Calculations on Ti3N4 [C2/m, #12] with DFT-r2SCAN yield a volume of 10.7 Å³ per atom.

Calculations on Nb3ZnPt4 [I4/mmm, #139] with DFT-PBEsol yield a volume of 15.6 Å³ per atom.

Calculations on ZnGeSe2 [P3m1, #156] with DFT-HSE06 yield a theoretical smallest direct gap of 1.898 eV.

Calculations on Ge2S3 [R-3, #148] (-1% axial strain in the [0001] direction) with rVV10 yield a volume of 21.6 Å³ per atom.

Calculations on ordered InP0.2As0.4Sb0.4 [Imm2, #44] with DFT-r2SCAN yield a lowest optical phonon at the zone centre (negative if imaginary) of 40.13 cm⁻¹, a mean lattice thermal conductivity at 300 K of 11.84 W/(m K) and a mean lattice thermal conductivity at 300 K with a single isotope of each element of 11.87 W/(m K).

Calculations on La2SbSe [P4/mmm, #123] with r²SCAN+D3(BJ) yield a formation energy of -1.90 eV per atom.

Calculations on Ca2PdCuP2 [P-6m2, #187] with PBEsol+SOC yield a theoretical band gap of 0.00 eV.

Calculations on BeZn3O4 [I-42m] (at 7.5 GPa) with DFT-r2SCAN yield a volume of 9.9 Å³ per atom.

Calculations on SrLiAs [P63/mmc, #194] with PET-OMat-S (machine-learned potential) (remark: without LO-TO splitting) yield a highest zone-center phonon of 376 cm⁻¹.

With DFT-PBEsol, we obtain for PtGe [P3m1, #156] (constrained to the SnGe lattice) a density of states within about 0.2 eV of the Fermi level of 0.895 states/eV per atom.

Calculations on MgGaScSe2Te2 [C2, #5] with DFT-PBEsol yield a transverse speed of sound in a polycrystal of 1.509 km/s and an elastic Debye temperature of 162.4 K.

Calculations on FeSi2 [P4/mmm] (+1% uniaxial strain along [001]) with rVV10 yield a lowest optical phonon at the zone centre (negative if imaginary) of 223.2 cm⁻¹.

With DFT-r2SCAN, we obtain for LiZrPtGa [F-43m, #216] ((001) biaxial strain, ε = +1.5%) a density of 9.487 g/cm³, a mean distance to the nearest neighbour of 2.743 Å, a shortest distance from Zr to its first shell of neighbours of 2.743 Å, a longest distance from Zr to its first shell of neighbours of 2.743 Å and a strain normal to the (001) plane of -1.702 %.

Calculations on Rb2BiIO6 [Fm-3m, #225] with MACE-MPA-0 (machine-learned potential) (remark: without LO-TO splitting) yield a highest zone-center phonon of 608 cm⁻¹.

Calculations on RbCuSe [P-6m2, #187] with DFT-PBEsol (remark: without LO-TO splitting) yield a highest zone-center phonon of 191 cm⁻¹.

With DFT-r2SCAN, we obtain for TaMoInC [P-6m2, #187] a phonon-limited resistivity at 300 K of 39.2 μΩ cm.

Calculations on CaCu2SiO4 [I-42m, #121] with DFT-HSE06 (remark: doubtful: it relaxed to a cell whose proportions differ from the given one's by over 8%) yield an elastic Debye temperature of 381.5 K.

With DFT (LDA), we obtain for ZrS3 [P21/m, #11] ((001) biaxial strain, ε = -2.4%) a volume of 18.9 Å³ per atom.

Calculations on YScSbAsO8 [I-4m2, #119] with MACE-MPA-0 (machine-learned potential) yield an elastic Debye temperature of 482.5 K.

Calculations on NbZn [P4/mmm, #123] with DFT-PBEsol yield a lowest optical phonon at the zone centre (negative if imaginary) of 179.7 cm⁻¹, a resistivity from phonons at 300 K (in the basal plane) of 8.633 μΩ cm, a resistivity from phonons at 300 K (along c) of 37.90 μΩ cm, an electron-phonon coupling constant λ of 0.415 and an electrons' mean free path at 300 K of 8.888 nm.

Calculations on ordered Ga0.5Al0.5Te0.125Se0.875 [P3m1, #156] (+1% axial strain in the [11-20] direction) with r²SCAN+D3(BJ) yield a mean transverse strain of -0.233 %.

With PET-MAD-S 1.6 (machine-learned potential), we obtain for KIrS2 [P-3m1, #164] a formation energy of -0.87 eV per atom.

Calculations on TaW2Nb [C2/m] (on the lattice of TaW2Mo) with DFT (LDA) yield a density of states within about 0.2 eV of the Fermi level of 0.690 states/eV per atom and a mean Fermi velocity of 6.666 10⁵ m/s.

With DFT-r2SCAN, we obtain for MgAlInSe4 [Imma, #74] a highest zone-centre vibration of the computed cell of 316.8 cm⁻¹ and an energy of mixing from MgAl2Se4 and MgIn2Se4 in the Fd-3m structure of 14.08 meV/atom.